With optB88-vdW//rev-vdW-DF2, we obtain for H$_{2}$ adsorbed on Ta-precovered (15.8 nm⁻²) Al-terminated Al$_{3}$Ta(110) (cell cross-section 1.4 nm^2) (remark: the same calculation in rev-vdW-DF2 missed its lab check on clean surfaces; an adsorbed state may be short-lived; it may split as it lands) a chemisorption or physisorption energy (negative if bound) of -0.38 eV.